{"compound": "LaNi", "space_group": "Cmcm, no. 63", "system": "-1% biaxial strain in the (001) plane", "method": "HSE06", "near-Fermi-level density of states (DOS, window half-width ≈ 0.2 eV) [states/eV per atom]": 0.642, "average Fermi velocity [10⁵ m/s]": 4.744}